r²SCAN predicts that MgCd3Te4 (Amm2) has an average high-frequency dielectric constant of 6.739 and a polarization-averaged long-wavelength refractive index of 2.596. r²SCAN gives Rb₂CaCdF₆ (Fm-3m, cubic) a conduction-band effective mass of 0.54 mₑ. HSE06+D3(BJ) gives ZrSn2S4Se2 (P3m1) (+3% uniaxial strain along [11-20], other dimensions held) a computed minimum direct band gap of 1.895 eV, an E_strain of 8.172 meV atom⁻¹ and a uniaxial stress (tension positive) of 3.727 GPa. AM05 gives B4 magnesium sulphide a computed band gap of 3.43 eV. PBEsol+SOC predicts that Mg₆In₂O (P4/mmm, tetragonal) (remark: doubtful: the average over energy may be far from the value at the Fermi level itself, and can even change the other way) has a density of electronic states g(E) within roughly 0.2 eV on either side of the Fermi level of 0.309 states/eV per atom. HSE06 gives Y₂Ni₂Te (P-6m2, hexagonal) (under biaxial strain of +2% in the (0001) plane, other dimensions fixed) a lowest zone-centre optic mode frequency (negative when imaginary) of 68.19 cm^-1. LDA gives PbSiGe₂ (C2/m, monoclinic) an atomic volume of 24.5 Å3/atom. HSE06 gives In₂GaAlAs₃P (Cm, monoclinic) a length of lattice vector a of 13.68 Å, a unit cell dimension b of 4.127 Å, a unit cell dimension c of 7.153 Å, a density ρ of 4.857 g/cm^3, an avg. NN distance rNN of 2.461 Å and a β (conventional cell) of 99.83 degrees. HISS gives Cd₂Sn₂P₃Sb (C2, monoclinic) a conduction-band effective mass of 0.09 mₑ. GGA-PBEsol gives LiInO₂ (lithium indium oxide) (R-3m, rhombohedral) a Voigt–Reuss–Hill shear modulus of 47.28 GPa, an E_VRH of 122.8 GPa, a stiffness matrix element C11 of 239.8 GPa, a stiffness matrix element C12 of 83.72 GPa and a stiffness matrix element C13 of 42.48 GPa. GGA-PBEsol gives SrCdIn₂Ge (I4mm, tetragonal) a computed band gap of 0.00 eV. r²SCAN predicts that SrZrP₂O₈ (C2/m, monoclinic) (fixed SrZrAs₂O₈ cell) has an average high-frequency dielectric constant of 2.854 and a polarization-averaged long-wavelength refractive index of 1.690. HSE06 predicts that LaY₃O (P4/mmm, tetragonal) has a B0 of 56 GPa. r²SCAN-L gives MgZr₂In (Fm-3m, cubic) a density of electronic states g(E) within roughly 0.2 eV on either side of the Fermi level of 0.877 states/eV per atom and an average electron speed at the Fermi level of 2.753 10⁵ m/s. GGA-PBEsol predicts that Mg5SeTe4 (I-4m2) has a B0 of 38 GPa. PBE0 gives MgCN₂ (magnesium cyanamide) (R-3m, rhombohedral) (under +1.5% shear between [11-20] and [1-100]) a computed minimum direct band gap of 6.592 eV, an E_strain of 0.404 meV atom⁻¹ and a shear stress component of 0.791 GPa.